When Tl2InI3 (Cmmm) is calculated with DFT (PBEsol), the V/N is 34.9 Å³/atom.

We ran MACE-MPA-0 (machine-learned potential) on MgCuO2 (P3m1) (P3m1-ordered, unlike-pair fraction 38%) and found that its V/N is 11.2 Å³/atom.

When MgO$_2$Sn (Cm, no. 8) is calculated with rev-vdW-DF2, the ΔE$_f$ is -2.02 eV atom⁻¹.

When MoSeTe (P-6m2) is calculated with DFT (PBEsol), the electron effective mass is 0.70 mₑ.